Simulation summary

SevenNet-l3i5 (machine-learned potential) run on AlPrBaO4 (I4mm) (remark: doubtful: it relaxed to a cell whose proportions differ from the given one's by over 8%) finished: bulk modulus K = 114 GPa